At the LDA level, Ti substituting for In (site 1 of 3) in ScIn3S6 (space group R3) (1 in 12) (remark: doubtful: the moment doesn't fit the electron count, so bands are partly filled on this k-mesh) shows a computed maximum bandgap in the neighbourhood of the Fermi energy of 0.986 eV and a computed occupied-unoccupied gap of 0.000 eV. According to PBEsol, Au substituting for Ag in AgVF6 (space group R-3) (1 in 4) has a computed maximum bandgap in the neighbourhood of the Fermi energy of 0.683 eV and a computed occupied-unoccupied gap of 0.683 eV. At the r²SCAN level, a (010) slab of Cs2 Ni1 Po2 (space group Immm) (film thickness 4.2 Å) shows a VBM depth below vacuum of 3.36 eV. At the HSE06 level, Zn substituting for Ag in AuAgC4N4 (space group P2/c) (1 in 4) shows a computed maximum bandgap in the neighbourhood of the Fermi energy of 3.177 eV and a computed occupied-unoccupied gap of 0.000 eV.